| compound | case | theory | shortest bond length Cu-Cu [Å] | longest bond length Cu-Cu [Å] | bond length Cu-N (to the adsorbate) [Å] |
|---|---|---|---|---|---|
| bare Cu(100) | surface Cu atom (bonded to 12 Cu, and to N of the adsorbate; 1.7 Å below the adsorbate-free surface's top heavy atom) beside adsorbed atomic N, coverage 0.99 per nm² | r²SCAN+rVV10 | 2.52 | 2.60 | 2.19 |